Computed values

Formula; Space group; Functional; Heat of formation [eV atom⁻¹]
NaInP2Se6; Fdd2, orthorhombic; r²SCAN; -0.5